Computed values

LAK on r²SCAN geometries predicts that Ce:MgZnO2 (Pmc2₁) at [Ce] = 6.6×10²⁰ cm⁻³, i.e. 3.12% of the Zn sites (ordered alloy, periodically repeated neutral dopants, lattice constants fixed at the undoped r2SCAN values, no SOC) (remark: not checked against measurements) has a mean energy of the minority-spin Ce f level in the conduction band (above the valence band edge) of 5.47 eV, a bottom of the minority-spin Ce f level in the conduction band (above the valence band edge) of 4.76 eV, a top of the minority-spin Ce f level in the conduction band (above the valence band edge) of 6.59 eV, a filling of the minority-spin Ce f level in the conduction band of 0.0 % and a share on Ce of the minority-spin Ce f level in the conduction band of 77 %.